{"compound": "elemental silicon", "system": "Be_Si defect, charge -1, spin 1/2, about Cs symmetry, nucleus: Si with 1 Be at 2.21 Å and 3 Si at 2.35 to 2.38 Å, 3.64 Å from the atom with the most spin, mean of 2 alike", "method": "DD-PBE0 on HSE06 geometries", "remark": "probably depends on the cell's size; the isotropic part lacks core polarization", "isotropic hyperfine interaction with the ²⁹Si nucleus [MHz]": -7.25, "²⁹Si anisotropic hyperfine parameter b (with A∥ = a + 2b) [MHz]": -3.45}
{"compound": "4H-carborundum", "system": "Cl_C–Ga_Si complex, 4H polytype, charge +1, spin 1/2, on the hexagonal site of C and the hexagonal site of Si, about Cs symmetry, nucleus: Si with 4 C at 1.89 to 1.91 Å and 1 Si at 2.63 Å, 2.63 Å from the atom with the most spin", "method": "r2SCAN on HSE06 geometries", "remark": "the isotropic part lacks core polarization", "isotropic hyperfine interaction with the ²⁹Si nucleus [MHz]": 7.33, "²⁹Si anisotropic hyperfine parameter b (with A∥ = a + 2b) [MHz]": -1.18}